We ran rev-vdW-DF2 on the band of the bend of OH bonded to Si (mixed with the Si-O stretch of OH bonded to Si; motion of the slab's own bonds; 2 modes per cell) at the reacting site after the step O-Mo(NMe2)3* → O-MoH(NMe2)2* + MeN=CH2 (earlier: Mo(NMe2)4 binds at O-H and loses NMe2 as HNMe2) on Q³ α-cristobalite SiO2(101) surface (4.9 SiOH nm⁻²) (cell area 1.6 nm²) (remark: such values missed their lab check in r2SCAN+rVV10; the product may have lower forms) and found that its harmonic vibrational frequency (intensity-weighted average) is 984 cm-1.